Formula; Space group; Case; Method; Result
Rb₂AgNbSe₄ (rubidium silver niobium selenide); Fddd; (1 0 0) facet, 6.0 Å thin film; DFT (PBEsol); "mean nearest-neighbour distance 2.681 Å; slab thickness d between the centres of the outermost atoms 6.443 Å; minimum distance between any two atoms 2.343 Å"
CaRh₂O₆ (calcium rhodium oxide); P-31m; neutral Rhᵢ center, simulation box of 27 atoms; HSEsol; "total spin moment per cell 9 μ_B; largest atomic spin magnetic moment 0.895 μ_B"
intermetallic Rh₄Co; C2/m; -; DFT (PBEsol); "unit-cell edge length a 8.744 Å; cell length b 2.650 Å; lattice parameter c 6.455 Å; mass per unit volume 12.06 g/cm^3; mean nearest-neighbour distance 2.598 Å; lattice angle β of the conventional cell 120.0 deg"
AcOH; R-3m; neutral Vac_Ac center, simulation box of 24 atoms; HISS; "calculated largest energy gap near the Fermi level 3.657 eV; calculated energy separation between the highest filled and lowest empty states 0.480 eV; total spin moment per cell 3 μ_B; largest atomic spin magnetic moment 0.617 μ_B"